First-principles data

We ran PBEsol on r²SCAN geometries on vacancy-mediated manganese diffusion in HfB2 (P6/mmm) (occupying the Hf lattice site, associated with a missing Hf atom) (remark: not checked against measurements; may not be converged with the cell's size) and found that its binding energy of the solute–vacancy pair (positive values mean binding) is -0.05 eV. We ran rev-vdW-DF2 on SiCl4 adsorbed on a Ni/Si-terminated NiSi(111) slab already carrying 1.9 Me-amd per nm² (1.54 nm² cell, Me-amd: N,N'-dimethylacetamidinate) (remark: the search may have missed a lower arrangement of the layer) and found that its net Bader charge of the adsorbate is -0.05 e, its work-function difference between the surface with and without the adsorbate is 0.16 eV and its highest unscaled harmonic adsorbate frequency ω_max is 590 cm^-1. We ran rev-vdW-DF2 on the reaction Ru(EtCp)(dmpd)* + O* → Ru(EtCp)* + CH3C(CH2)CHC(CH3)CH2O* on Ru(0001) precovered with 7.5 O per nm² (1.59 nm² cell, dmpd: 2,4-dimethylpentadienyl) (remark: this method missed its lab check on clean surfaces' barriers; the barrier may be too low, as DFT didn't follow the whole path; the path may rise further; only an estimate, as no saddle converged) and found that its activation barrier with respect to the separately adsorbed reactants is 3.13 eV. When the gas-phase dissociative electron attachment e⁻ + Hnacnac → nacnac⁻ + H (parent molecule: N,N'-dimethyl-2,4-pentanediimine (enamine), nacnac: the neutral radical of the N,N'-dimethyl-2,4-pentanediiminato ligand) is calculated with CCSD(T)//ωB97X-D3(BJ) (remark: not checked against measurements), the thermodynamic threshold (T = 0 K) is 2.10 eV. We ran DFT (r2SCAN) on an O atom (bonded to 2 In and 2 Ga; 2.89 Å from the defect) at an O vacancy (charge 0; the missing O was bonded to 3 Ga; nearest metals Ga at 1.4 Å, Ga at 1.9 Å, Ga at 2.3 Å, In at 3.4 Å and Ga at 3.7 Å) in amorphous oxide of In and Ga in the atomic ratio 1:1 (remark: not checked against measurements; a learned potential made the glass; with the core hole its sign may differ) and found that its initial-state O 1s binding energy relative to the average for oxygen in the defect-free film is 0.06 eV and its initial-state chemical shift of the O 1s XPS binding energy from the same atom's defect-free value is 0.03 eV. When an O atom (neighbours In at 2.04 Å (which has 5 O), In at 2.12 Å (6 O), In at 2.23 Å (6 O), Zn at 2.25 Å (5 O); 3.05 Å from the defect) at an O vacancy (charge +2; the missing O was bonded to 2 In, 1 Ga and 1 Zn; nearest metals In at 2.3 Å, Zn at 2.5 Å, Ga at 2.8 Å, In at 2.8 Å and Ga at 3.0 Å) in amorphous In-Ga-Zn oxide (In:Ga:Zn = 1:1:2) is calculated with DFT (r2SCAN) (remark: such values missed their lab check; a learned potential made the glass), the NQCC C_Q for ¹⁷O is -3.73 MHz and the electric field gradient asymmetry parameter is 0.55. When the reaction O-AlMe2* + H2 → O-AlHMe* + CH4 (co-reactant's ligand exchange; following O-H* + AlMe3 → O-AlMe2* + CH4; the grafted Al is bonded to one O and one OH of the surface) on α-cristobalite SiO2(101) with a single-silanol density of 4.9 nm⁻² (computational cell spanning 1.63 nm^2) is calculated with r²SCAN+rVV10, the d_Al–H (newly formed bond, final state) is 1.61 Å. We ran r²SCAN+rVV10//rev-vdW-DF2 on the surface reaction IrF(ads) → Ir(ads) + F(ads) on Ir(100) (remark: the same calculation in rev-vdW-DF2 missed its lab check) and found that its activation energy from the adsorbed reactant is 1.44 eV. When substitutional nitrogen on the oxygen site adjacent to substitutional yttrium on the aluminum site in corundum (Al2O3) (charge 0, spin 1/2, about C1 symmetry, nucleus: Y with 5 O at 2.06 to 2.28 Å and 1 N at 2.31 Å, part of the defect, 2.31 Å from the atom with the most spin) is calculated with DD-PBE0 on HSE06 geometries, the spin-up minus spin-down electron count in the atom's Voronoi cell is 0.027 electrons. We ran DFT (PBEsol) on In/W co-substituted anatase TiO2 with 2 In and 1 W on the Ti sublattice per 16 f.u. (lowest-energy config. found, stress σ = 0, s.g. C2, ideal anatase axes a ≤ b) (remark: not checked against measurements) and found that its cell length a is 3.804 Å, its b is 3.804 Å, its unit cell parameter c is 9.806 Å, its cell volume per formula unit is 35.47 Å³ and its maximum deviation of the cell angles from 90° is 0.1 deg. We ran DFT (PBEsol) on the band of the rock of GeH3 bonded to Si (mixed with the motion of the slab's own bonds; 2 modes per cell) at the reacting site after the step Ge2H6(g) → GeH3* + GeH3* (at the two atoms of one dimer (bare Si and bare Sn)) on Si(001)-(2×1):H surface (termination intact outside the sites involved) (slab model with a cell area of 2.4 nm²) (remark: not checked against measurements; the product may have lower forms) and found that its integrated IR absorption intensity per cell, polarised along the surface normal is 1.2 km/mol. We ran DD-PBE0 on HSE06 geometries on an iron interstitial in diamond-cubic Ge (at the measured lattice, charge +1, spin 3/2, about C3v symmetry, nucleus: Ge with 4 Ge at 2.45 to 2.53 Å and 1 Fe at 2.79 Å, 2.79 Å from the atom with the most spin, mean of 3 alike) (remark: the isotropic part lacks core polarization) and found that its isotropic hyperfine coupling A_iso of the ⁷³Ge nucleus is -3.93 MHz and its anisotropic ⁷³Ge hyperfine coupling constant b (A∥ = a + 2b) is -0.52 MHz. When an adlayer of CHC on Rh(100) (1.16 nm² cell) is calculated with RPBE//rev-vdW-DF2 (remark: a forced packing, past saturation), the ΔE_f per adsorbate at 10.3 nm^-2 vs. CH4(g) and H2(g), mean is 3.80 eV and the ΔE_f per adsorbate at 11.2 nm^-2 vs. CH4(g) and H2(g), mean is 4.06 eV. We ran r²SCAN+rVV10 on the band of the antisymmetric Mo-Cl stretch of Cl bonded to Co and Mo (one mode per cell) at the reacting site after the step MoOCl4 → MoOCl3* + Cl* on bare Co(0001) (0.8 nm² cell) (remark: the product may have lower forms) and found that its mean bond distance of the stretching bonds is 2.371 Å and its Cartesian interatomic force constant along the bond is 7.9 eV/Å². When Ru migration by the vacancy mechanism in OsAl (Pm-3m) (on Os's site, paired with a vacancy of Os) is calculated with optB86b-vdW on r²SCAN geometries (remark: not checked against measurements), the binding energy of the solute–vacancy pair (positive values mean binding) is 0.03 eV. When the gas-phase ligand exchange SnCl4 + SiH(CH3)3 → SnHCl3 + SiCl(CH3)3 is calculated with r²SCAN-D4//ωB97X-D3(BJ) (remark: not checked against measurements), the ΔH_r(T = 298 K) is -45.5 kJ/mol. When a Ga atom (bonded to 4 O at 1.83 to 1.87 Å) (the higher in coupling of 2 such) in am-Ga2O3 (quenched, defect-free, sample ID 6) is calculated with HSE06 on r²SCAN geometries (remark: such values missed their lab check; a learned potential made the glass), the nuclear quadrupole coupling constant C_Q of ⁷¹Ga is -12.6 MHz. When gaseous CF2Cl2 (name: dichlorodifluoromethane) is calculated with binary-encounter-Bethe (BEB) theory on G0W0 levels//ωB97X-D3(BJ) (remark: this method missed its lab check), the maximum of the total ionization cross section σ_ion(E) for electron collisions is 9.92 Å². When substitutional chromium on the lanthanum site in A-type La2O3 (overall spin moment 0 μB when the defect charge is +3, 1 μB when it is +2) is calculated with hybrid DFT (HSE06) (remark: such barriers missed their lab check, and real ones can be far lower), the Marcus-theory energy barrier to electron capture, initial charge +3 is 2.08 eV. We ran DFT (r2SCAN) on substitutional As at a Si site of the coincidence interface joining Si-terminated NiSi2(111) to O-terminated alpha-quartz SiO2(0001) (on the most loosely packed Si site, 0.88 nm²/solute, 7:4 matched surface cells, rotated 19.1°, SiO2 strained by 2.4%/2.4%) (remark: not checked against measurements; an idealized interface, with no sites tried inside the SiO2; the partner has distorted) and found that its E_seg relative to a substitutional site in bulk NiSi2 (negative if bound) is -1.20 eV. When an O atom (bonded to 4 In at 2.15 to 2.26 Å) in amorphous indium gallium zinc oxide with an atomic ratio of In:Ga:Zn = 5:1:3 (quenched, defect-free, sample ID 6) is calculated with HSE06 on r²SCAN geometries (remark: such values missed their lab check; a learned potential made the glass), the NQCC C_Q for ¹⁷O is -1.65 MHz. When the reaction O-H* + Sn(NMe2)4 → O-Sn(NMe2)3* + HNMe2 (first ligand exchange) on hydroxylated monoclinic ZrO2(-111), with 4.5 bridging OH per nm² (computational cell spanning 1.33 nm^2) is calculated with RPBE//r²SCAN+rVV10 (remark: r2SCAN+rVV10 missed its lab check on barriers), the barrier height ΔE‡ referenced to the adsorbed reactant state is 0.37 eV, the relative energy of the TS (separated reactants = 0) is 1.24 eV and the reverse barrier from the adsorbed products is 0.30 eV. When a gallium dangling bond back-bonded to three N atoms with an H atom added, near the interface of Si3N4 on the polar faces of GaN (Si3N4/GaN interface 1, gallium-polar (0001) orientation of the GaN, 0.6 Å into the GaN) is calculated with hybrid DFT (HSE06) (remark: one site in one model; the passivant doesn't stay bonded at the defect; the defect moves or rebonds away from this site), the net spin magnetic moment in charge state -2 is 0.00 μB. When the reaction Zr(cyclo[C(CH3)CHCCHCH])(MeCp)* → Zr(MeCp)* + cyclo[C(CH3)CHCCHCH]* on Al-terminated D023-ZrAl3(110) is calculated with harmonic transition-state theory on rev-vdW-DF2 (remark: this method missed its lab check on barriers; an adsorbate's ring lies on the surface, and has nearly left its metal; the saddle has no imaginary mode on a rigid slab; the barrier may be too low, as DFT didn't follow the whole path; DFT didn't follow the whole path), the log₁₀ of the forward rate constant k_f (s⁻¹) at 200 °C is 1.1, the log₁₀ of the forward rate constant k_f (s⁻¹) at 300 °C is 3.3 and the log₁₀ of the forward rate constant k_f (s⁻¹) at 400 °C is 4.8. We ran HSE06 on r²SCAN geometries on an O atom (bonded to 2 In and 1 Ga; to 3 In and 1 Ga without the defect; 3.40 Å from the defect) at an O vacancy (charge 0; the missing O was bonded to 4 In; nearest metals In at 1.6 Å, In at 2.2 Å, In at 2.2 Å, In at 2.6 Å and In at 3.6 Å) in amorphous oxide of In and Ga in the atomic ratio 2:1 (remark: such values missed their lab check; a learned potential made the glass) and found that its NQCC C_Q for ¹⁷O is 3.99 MHz. When substitutional carbon on the boron site adjacent to a hydrogen interstitial in c-BN (S = 1/2 center, net charge +1, symmetry ~C3v) is calculated with DD-PBE0 on HSE06 geometries, the total spin-up minus spin-down population of the B atoms is 0.11 electrons, the total spin-up minus spin-down population of the C atoms is 0.46 electrons, the total spin-up minus spin-down population of the H atoms is 0.11 electrons and the total spin-up minus spin-down population of the N atoms is 0.32 electrons. We ran hybrid DFT (HSE06) on Si on Hf's site next to a vacancy of O in HfSiO4 (I41/amd) (charge -1, spin 1/2, about C1 symmetry, nucleus: O with 2 Si at 1.66 to 1.74 Å and 1 Hf at 2.30 Å, 1.74 Å from the atom with the most spin) and found that its isotropic hyperfine parameter a for ¹⁷O is -56.9 MHz, its anisotropic ¹⁷O hyperfine coupling constant b (A∥ = a + 2b) is -7.10 MHz, its oxygen-17 quadrupole coupling constant (QCC) is -5.11 MHz, its asymmetry parameter η is 0.67, its spin-up minus spin-down electron count in the atom's Voronoi cell is 0.043 electrons and its l = 0 projected spin population in the atom's PAW sphere is 0.006 electrons. When the etch step F2(g) → F (on a further Ge) + F (on the site's neighbour Ge and a further Si), with the surface's Ge-Si parted (the first reaction of F2 near the Ge-Ge back bond of (*Ge)(*Si)(*SiF)GeF) on fluorine-passivated Si0.5Ge0.5(100)-2×1 surface with a single F bonded to every dimer atom (near the site: one Ge that starts bonded to Si at 2.37, Ge at 2.43, Ge at 2.45 and Ge at 2.45 Å, 1.22 nm² cell) is calculated with r²SCAN+rVV10 (remark: not checked against measurements; one random arrangement of the alloy), the binding energy of the reactant to the surface (negative if bound) is -0.26 eV and the reaction energy from separated reactants to product is -5.24 eV. We ran hybrid DFT (HSE06) on an O vacancy with added N near the interface of Al2O3 on As-terminated In0.5Ga0.5As(001) (1.0 Å into the amorphous Al2O3 from interface 1, the upper As-terminated (001) face of In0.5Ga0.5As against Al2O3) (remark: one site in one model) and found that its net spin magnetic moment in charge state -1 is 0.00 μB, its shortest interatomic distance from the N atom to a bonded neighbour, Al, charge state -1 is 1.839 Å and its q_IAO(N), charge state -1 is -1.12 e. When an N vacancy near the interface of pseudomorphic Al0.5Ga0.5N on GaN(0001) (4.1 Å into the Al0.5Ga0.5N from interface 2, the N face, (000-1), of GaN against Al0.5Ga0.5N, at a site bonded to 2 Al + 2 Ga) is calculated with hybrid DFT (HSE06) (remark: one site in one model; this method missed its lab check), the isotropic hyperfine coupling constant A_iso of the 69Ga nucleus with the most spin density, charge state 0 is 1916.2 MHz. We ran LDA on r²SCAN+rVV10 geometries on the 7-cation-layer free-standing (0001) slab of hexagonal wurtzite AlN (P63mc) (2×2 lateral cell of 33 Å², positive face decorated with OH⁻ and negative face with H⁺, 3 per face per cell) (remark: not checked against measurements; the bare film is only metastable) and found that its ΔE_rxn per pair of charges added to the faces (clean-slab reference, H2O consumed, exothermic if negative) is -5.514 eV. When the reaction As-As + HF → As-F + H-As of one molecule with one As-As bond in amorphous As2Se3 (at one 2.51 Å bond picked as typical, with the attacked As bonded to 2 Se and 1 As, and the leaving As to 2 Se and 1 As at angles of 94° and 101° to the bond) is calculated with transition-state theory on r²SCAN+rVV10 (remark: not checked against measurements; a learned potential made the glass; the highest of 3 saddles; a higher saddle may lie on the way; no tunnelling or back reaction), the pre-exponential factor including the ZPE term at 900 °C (log10 of the value in s⁻¹) is 12.6.